Simulation summary

Zr4O11H6 (space group C2) | r2SCAN meta-GGA | net magnetic moment 0.00 μB/atom
Mg2Be8C5 (space group I4/mmm) | the study of doping limits (r2SCAN, against HSE06's band edges) | p-type doping limit above the valence-band top -0.32 eV | n-type doping limit below the conduction-band bottom 0.97 eV
vaterite-type LuBO3 (space group C2/c) | r2SCAN meta-GGA | formation energy -3.32 eV/atom
OsCa18O19 (space group R-3) | r2SCAN meta-GGA | shear modulus 80 GPa | Young's modulus 197 GPa
Zn3BaO4 (space group R-3m) | r2SCAN+rVV10 | volume 15.2 Å³/atom
AuRbO2 (space group Cmcm) | r2SCAN meta-GGA | calculated band gap 1.95 eV
BiSbO3 (space group P4/nmm) | r2SCAN+D4 | formation energy -1.29 eV/atom
VF5 (space group P-4) | derived from HSE06, and from the study of self-trapping (r2SCAN+rVV10, with the carrier's self-interaction removed), with any spin-orbit correction | calculated band gap, with any spin-orbit shift, less the depth of the self-trapped electron's level 2.08 eV
Zr6GeSi (space group P-4), (310) surface | r2SCAN meta-GGA | surface energy 1.85 J/m2
GaBePSe (space group R3m) | HSE06+D3 | volume 18.2 Å³/atom
PtTbGe (space group Pnma) | r2SCAN meta-GGA (remark: 4f moments left out) | net magnetic moment 0.00 μB/atom
MnSiAsSe (space group I4/m) | r2SCAN meta-GGA | formation energy -0.27 eV/atom